| crystal | symmetry | functional | result |
|---|---|---|---|
| KZnInSe3 | P21/m | r2SCAN+rVV10 | mean Bader charge (K) 0.82 e; mean Bader charge (Zn) 0.77 e; mean Bader charge (In) 1.25 e; mean Bader charge (Se) -0.95 e |
| tetragonal La2Ir4GaSb3 | P-4m2 | r²SCAN | reflectance (450 nm) 43 %; reflectance (550 nm) 42 %; reflectance (633 nm) 44 %; reflectance (650 nm) 45 % |
| Rb2KMnH6 | Fm-3m | r²SCAN | electron effective mass 1.00 m_e |
| tetragonal Mg2GaSn3 | P4/mmm | r²SCAN | electrons per atom (filled shells, Ga 4s) 1.5; band centre from the Fermi level (filled shells, Ga 4s) -5.14 eV; electrons per atom (filled shells, Ga 4p) 1.9; band centre from the Fermi level (filled shells, Ga 4p) -4.16 eV; electrons per atom (filled shells, Sn 5s) 1.7; band centre from the Fermi level (filled shells, Sn 5s) -6.89 eV |
| orthorhombic Cu5In | Cmmm | r²SCAN | plasma frequency 8.53 eV; rms Fermi velocity 11.1 ×10⁵ m/s; resistivity times mean free path 7.71 ×10⁻¹⁶ Ω m²; lowest plasma frequency 8.43 eV; highest plasma frequency 8.60 eV; resistivity times mean free path along best axis 7.56 ×10⁻¹⁶ Ω m² |
| triclinic C22H42 | P-1 | r2SCAN+rVV10 | electrons per atom (filled shells, C 2p) 3.2; band centre from the valence band top (filled shells, C 2p) -4.60 eV; electrons per atom (filled shells, H 1s) 0.7; band centre from the valence band top (filled shells, H 1s) -4.50 eV |
| rhombohedral Cs4Dy3HoSe8 | R-3m | r2SCAN+rVV10 | electron effective mass 0.46 m_e |
| orthorhombic TaMo3B2C2 | Amm2 | r²SCAN | states at the Fermi level 0.25 per eV per atom |
| Sr5Cu4 | P63/mcm | r²SCAN | interband ε2 (0.5 eV) 67; interband ε2 (0.75 eV) 49; interband ε2 (1 eV) 35; interband ε2 (1.25 eV) 24; interband ε2 (1.5 eV) 13; interband ε2 (2 eV) 5.5 |
| YPt2 | Fd-3m | r²SCAN | interband ε2 (3 eV) 13; interband ε2 (5 eV) 5.4 |
| tetragonal Ti4MnAl3 | P4/mmm | r²SCAN | unscreened plasma energy of free electrons 2.80 eV; least unscreened plasma energy over polarisations 1.81 eV; lowest plasmon 16.47 eV; sunlight absorbed by an opaque piece 44 %; daylight through a 10 nm film 20 %; width of hyperbolic range 0.00 eV |
| CsHgAl2I8 | P-3 | r2SCAN+rVV10 | electron density of states mass 3.5 m_e; effective density of conduction states at 300 K 1.6e+20 per cm³; distance to the next conduction band of its spin 2.40 eV; hole mass 3.2 m_e; hole density of states mass 6.3 m_e; effective density of valence states at 300 K 4e+20 per cm³ |
| CeAuPb | P63/mmc | r²SCAN | mean Bader basin volume (Ce) 23.0 Å³; mean Bader basin volume (Au) 27.9 Å³; mean Bader basin volume (Pb) 29.3 Å³ |
| HfPd5Sn | P4/mmm | r²SCAN | elastic constant (C11) 215 GPa; elastic constant (C12) 123 GPa; elastic constant (C13) 137 GPa; elastic constant (C33) 196 GPa; elastic constant (C44) 80.3 GPa; elastic constant (C66) 75.6 GPa |
| monoclinic C9H4MnN2O4 | P21/c | r2SCAN+rVV10 | electron effective mass 9.80 m_e |
| B2 PbTe | - | r2SCAN+rVV10 | mean Bader basin volume (Pb) 26.5 Å³; mean Bader basin volume (Te) 35.6 Å³ |
| Cs2WCl4F2 | C2/m | r2SCAN+U+rVV10 | mean Bader basin volume (Cs) 35.2 Å³; mean Bader basin volume (W) 12.3 Å³; mean Bader basin volume (Cl) 30.2 Å³; mean Bader basin volume (F) 16.9 Å³ |
| Sc6PdAg5 | Cmmm | r²SCAN | nearest neighbours (Sc–Pd) 2.88 Å; nearest neighbours (Sc–Ag) 2.91 Å |
| monoclinic Rb2CdBr4 | P21/m | r2SCAN+rVV10 shifted to the HSE06 gap | refractive index at 589 nm (along b) 1.74; refractive index at 589 nm (perpendicular to the bc plane) 1.75; refractive index at 589 nm (along c) 1.76 |
| ScRh3B4 | P63/m | r²SCAN | reflectance (450 nm) 51 %; reflectance (550 nm) 53 %; reflectance (633 nm) 57 %; reflectance (650 nm) 58 % |
| orthorhombic NiPdPt2O6 | Cmmm | r2SCAN+U | hole mass (along c) 0.52 m_e; hole mass (along b) 14 m_e; hole mass (along a) 30 m_e |
| monoclinic Na3Mn3GeO8 | C2/m | r2SCAN+U | energy above hull 10 meV/atom; density 4.27 g/cm³ |
| monoclinic NaUICl4 | C2/m | r2SCAN+U | site moments (U) 1.87 μB |
| monoclinic Tl2Ag2PaSe4 | C2/m | r2SCAN+rVV10 | electrons per atom (filled shells, Pa 5f) 1.9; band centre from the valence band top (filled shells, Pa 5f) -0.94 eV; electrons per atom (filled shells, Se 4p) 4.5; band centre from the valence band top (filled shells, Se 4p) -3.26 eV |